First-principles data

| Formula | System | Method | Remark | Result |
|---|---|---|---|---|
| (101)-oriented α-cristobalite SiO2 with a single-silanol surface concentration of 4.9 × 10¹⁴ cm⁻² | C atom (in CH4Cl2HfN; bonded to 3 H and N) of the adsorbed product of the step O-HfCl3* + MeNH2 → O-HfCl2(NHMe)* + HCl (earlier: HfCl4 binds at O-H and loses Cl as HCl), adsorbed at a surface density of 0.61 × 10¹⁴ per cm² | r2SCAN ΔSCF on r2SCAN+rVV10 geometries | not checked against measurements; the product may have lower forms | core-level C 1s binding-energy shift (relative to C bonded to 3 H and N in gaseous MeNH2) -0.51 eV; initial-state part of the C 1s shift (relative to C bonded to 3 H and N in gaseous MeNH2) 0.69 eV; final-state (screening) part of the C 1s shift (relative to C bonded to 3 H and N in gaseous MeNH2) -1.20 eV |
| O-covered Mo(110) (0.50 ML, threefold sites, 2×1) | C atom (in CH3; bonded to 3 H, and to 3 Mo of the surface) of reacted AlMe2(OiPr) (split into C4H10AlO (on Mo and O) and CH3 (on Mo)), adsorbed at a surface density of 0.89 × 10¹⁴ per cm² | RPBE ΔSCF on r2SCAN+rVV10 geometries | not checked against measurements; other products may be lower | ΔEB(C 1s) relative to C bonded to 3 H and Al in AlMe2(OiPr)(g), after adding the adsorbate-free surface's work function Φ -0.80 eV |
| bare TiSi2 (001) substrate (C54 phase) | C atom (bonded to H and 2 C, and to Ti of the surface) of intact adsorbed pyridine, adsorbed at a surface density of 0.64 × 10¹⁴ per cm² | PBEsol ΔSCF on r2SCAN+rVV10 geometries | not checked against measurements; the thin slab distorts; the surface is metastable, as it has a lower form | core-level C 1s binding-energy shift (relative to C bonded to H and 2 C in gaseous pyridine, 1.39 and 1.39 Å from its heavy neighbours, after adding the adsorbate-free surface's work function) -2.89 eV |
| hydroxylated anatase TiO2(001) at a terminal OH coverage of 4.7 nm⁻² | C atom (in C2H5Zn; bonded to 3 H and C) of the adsorbed product of the step O-H* + ZnEt2 → O-ZnEt* + C2H6, adsorbed at a surface density of 0.78 × 10¹⁴ per cm² | PBEsol ΔSCF on r2SCAN+rVV10 geometries | not checked against measurements; the real surface's full reconstruction is left out; the product may have lower forms | core-level C 1s binding-energy shift (relative to C bonded to 3 H and C in gaseous ZnEt2) -0.77 eV |